Calculated properties

We ran DFT-HSE06 on a neutral Ge vacancy (next to 5 Ge, 1 Nb and 4 Ti) in Ti3NbGe8 (space group C222) (24-atom cell) and found that its density of electronic states g(E) within roughly 0.4 eV on either side of the Fermi level is 0.349 states/eV per atom. When manganese on the ruthenium site in C54 RuAl2 (25% Mn) is calculated with TASK, the total magnetization of the cell is 1.039 Bohr magnetons and the largest on-site spin moment is 2.494 Bohr magnetons. When an Ag4Cu5(001) slab (space group P-1, no. 2) (17.5 Å film) is calculated with DFT-HSE06, the work function φ is 3.96 eV. When Sc5Sb3S (space group P-31m, no. 162) is calculated with DFT-r2SCAN, the unit-cell edge length a is 8.456 Å and the unit-cell edge length c is 6.190 Å. When a Sc2Co3Si(10-10) slab (space group P6_3/mmc, no. 194) (4.3 Å film) is calculated with HISS (remark: doubtful: it includes the strain energy of another functional's geometry), the surface energy is 0.70 J/m². When a Pt2Ni2Cu5Al(100) slab (space group C2, no. 5) (4.2 Å film) is calculated with HISS, the density of electronic states g(E) within roughly 0.2 eV on either side of the Fermi level is 0.274 states/eV per atom. When a neutral yttrium-on-indium antisite defect (site 2 of 2) in KYIn2Br6 (space group R3, no. 146) (30-atom cell, from the pure elements) is calculated with DFT (LDA) (remark: doubtful: it includes the strain energy of another functional's geometry), the defect formation energy is -0.08 eV. When PtPdAgGa (space group P4mm, no. 99) is calculated with DFT-r2SCAN, the unit-cell edge length a is 2.915 Å and the unit-cell edge length c is 7.200 Å. We ran HISS on the (110) surface of In3NP2 (space group Cmc21) (7.7 Å film) and found that its calculated band gap is 2.18 eV. When MgLaNO (space group Pca2_1, no. 29) is calculated with r2SCAN+D3(BJ)-ATM, the formation energy from the elements is -2.20 eV atom⁻¹. When MgMnIn4Se5S3 (space group P1, no. 1) is calculated with DFT-PBEsol, the formation energy from the elements is -0.60 eV atom⁻¹. When a neutral titanium-site vacancy (site 3 of 5) in ordered Zr0.25Ti1.75C (space group Pm, no. 6) (36-atom cell, from the pure elements) is calculated with DFT-HSE06 (remark: doubtful: it includes the strain energy of another functional's geometry), the defect formation energy is 4.59 eV. When a neutral nickel-site vacancy in TiNi2Si2 (space group I4/mmm, no. 139) (25-atom cell) is calculated with DFT-r2SCAN, the density of electronic states g(E) within roughly 0.4 eV on either side of the Fermi level is 0.600 states/eV per atom. When a BaSr2Sc2O6(101) slab (space group I4/mmm, no. 139) (12.0 Å film) is calculated with DFT-r2SCAN, the conduction band minimum below the vacuum level is 1.61 eV. When an InGa2B2Sb5(11-20) slab (space group R3m, no. 160) (4.1 Å film) is calculated with DFT-HSE06, the calculated direct band gap is 1.745 eV. When Sr4Mg4Ga3Sn (space group Pm, no. 6) is calculated with DFT-HSE06, the density of electronic states g(E) within roughly 0.4 eV on either side of the Fermi level is 0.457 states/eV per atom.